Simulation summary

- scheelite-type barium molybdate (No. 88), (001) surface, 9.5 Å slab: v2-sregTM ionization potential (IP) 7.04 eV
- Bi1 O4 Y1 (No. 15), (010) surface, 11.0 Å slab: r2SCAN+D3(BJ) ionization potential (IP) 7.37 eV
- Al1 In3 N3 P1 (No. 156), (11-20) surface, 7.1 Å slab: HSE06 hybrid DFT ionization potential (IP) 5.38 eV
- SrBeSbH (P3m1), (11-20) surface, 16.8 Å film: DFT-LDA ionization potential (IP) 4.43 eV
- BPSe4 (I-4), (100) surface, 8.4 Å film: WC ionization potential (IP) 5.18 eV
- ordered Cs0.4Li0.6I (No. 12), (010) surface, 4.7 Å slab: HSE03+SOC ionization potential (IP) 6.43 eV
- hafnium molybdate (HfMo2O8) (No. 164), free-standing 2D crystal, 2 monolayers: HSE06 hybrid DFT ionization potential (IP) 10.01 eV
- Ca2 Sr1 Te3 (No. 71), (001) surface, 13.6 Å slab: r2SCAN meta-GGA ionization potential (IP) 4.61 eV
- CuCdAlS3 (Cm), (010) surface, 7.6 Å film: HISS ionization potential (IP) 6.64 eV
- Ag2 Hg1 Se3 Si1 Te1 (No. 8), (010) surface, 4.2 Å slab: r2SCAN+SOC ionization potential (IP) 5.46 eV
- Br2 Cl1 Cs3 (No. 164), (10-10) surface, 8.7 Å slab: vdW-DF3-opt2 ionization potential (IP) 5.06 eV
- K1 Na1 Pd1 Se2 (No. 36), (110) surface, 3.6 Å slab: HSE06 hybrid DFT ionization potential (IP) 3.95 eV